{"compound": "KInP", "space_group": "C2/m", "system": "neutral indium vacancy, 36-atom supercell", "method": "r2SCAN meta-GGA", "calculated widest gap near the Fermi level [eV]": 0.456, "calculated gap between filled and empty levels [eV]": 0.000}
{"compound": "Ta2MoGe2Si4", "space_group": "C2", "system": "(001) surface, 19.8 Å film", "method": "HSE06 hybrid DFT", "remark": "doubtful: it includes the strain energy of another functional's geometry", "surface energy [J/m2]": 2.12}
{"compound": "La2Ni2O5", "space_group": "P4_2/m", "method": "DFT (PBEsol)", "formation energy [eV/atom]": -2.34}
{"compound": "MgSnP2O8", "space_group": "C2/m", "method": "HSE06 hybrid DFT", "lattice constant a [Å]": 7.955, "lattice constant b [Å]": 5.256, "lattice constant c [Å]": 6.622}
{"compound": "Fe4Co4Ni5", "space_group": "I4/m", "system": "neutral cobalt vacancy, 26-atom supercell", "method": "HSE06 hybrid DFT", "density of states within about 0.4 eV of the Fermi level [states/eV per atom]": 0.242, "spin polarisation near the Fermi level [%]": -10.91, "net spin moment of the cell [μB]": 46.28, "largest spin moment on one atom [μB]": 3.391}
{"compound": "VPtSe4", "space_group": "C2/m", "method": "r²SCAN+D3(BJ)", "volume [Å³/atom]": 21.0}
{"compound": "TaWSSe3", "space_group": "P-3m1", "system": "neutral copper interstitial defect, relative to the pure elements, supercell of 36 atoms", "method": "optB88-vdW", "formation energy [eV]": 0.86}
{"compound": "ordered PtSe1.5S0.5", "space_group": "P2/m", "method": "HSE06+D3", "energy of mixing from PtS2 and PtSe2 in the R-3m structure [meV/atom]": 6.116}